First-principles data

- dissociative electron ionisation of an isolated SnF3Br molecule giving neutral SnF3, Br⁺ and 2 outgoing electrons: r2SCAN-D4//ωB97X-D3(BJ) (remark: not checked against measurements) thermochemical threshold at 0 K 14.83 eV
- gas-phase dissociative ionization e⁻ + V(OMe)2 → V(OMe) + OCH3⁺ (rearranged) + 2 e⁻: PBE0-D3(BJ)//ωB97X-D3(BJ) (remark: not checked against measurements) thermochemical threshold at 0 K 11.97 eV
- BF3⁻ + NH3⁺ ion-pair channel of gas-phase BF3(NH3) under electron impact: PBE0-D3(BJ)//ωB97X-D3(BJ) (remark: not checked against measurements) thermochemical threshold at 0 K 11.33 eV
- the gas-phase dissociative electron attachment e⁻ + 4-ClC6H4NH2 → C6H4Cl (SMILES Clc1cc[c]cc1) + NH2⁻, parent molecule: 4-chloroaniline: B2GP-PLYP-D3(BJ)//ωB97X-D3(BJ) (remark: not checked against measurements) thermochemical threshold at 0 K 3.80 eV
- gas-phase dissociative electron attachment e⁻ + SiF2(NHMe) → SiF(NHMe) + F⁻: PBE0-D3(BJ)//ωB97X-D3(BJ) (remark: not checked against measurements) thermochemical threshold at 0 K 1.28 eV
- dissociative attachment of a free electron to PFCl2 (gas phase, products PFCl⁻ and Cl): B2GP-PLYP-D3(BJ)//ωB97X-D3(BJ) (remark: not checked against measurements) thermochemical threshold at 0 K 2.26 eV
- gas-phase ion-pair formation e⁻ + i-C3F7 → CF3CCF3⁺ (rearranged) + F⁻ + e⁻, parent molecule: heptafluoroisopropyl radical: PBE0-D3(BJ)//ωB97X-D3(BJ) (remark: not checked against measurements) thermochemical threshold at 0 K 9.87 eV
- gas-phase dissociative electron attachment e⁻ + iBu → CH3CH(CH)CH3 + H⁻, parent molecule: isobutyl radical: PBE0-D3(BJ)//ωB97X-D3(BJ) (remark: not checked against measurements) thermochemical threshold at 0 K 3.91 eV
- dissociative electron ionisation of isolated WO(NH2) (products: WO, NH2⁺, 2 e⁻): PBE0-D3(BJ)//ωB97X-D3(BJ) (remark: not checked against measurements; a ground state's spin is unsure) thermochemical threshold at 0 K 15.18 eV
- loss of O⁻ from GaOBr on gas-phase electron attachment to leave neutral GaBr: PBE0-D3(BJ)//ωB97X-D3(BJ) (remark: not checked against measurements) thermochemical threshold at 0 K 1.61 eV
- gas-phase dissociative electron attachment e⁻ + ZrCl3(OPh) → ZrCl3 + OPh⁻: ωB97M-V//ωB97X-D3(BJ) (remark: not checked against measurements) thermochemical threshold at 0 K 1.99 eV
- gas-phase dissociative electron attachment e⁻ + ScH(vinyl)2 → ScH(vinyl) + C2H3⁻: B2GP-PLYP-D3(BJ)//ωB97X-D3(BJ) (remark: not checked against measurements) thermochemical threshold at 0 K 3.01 eV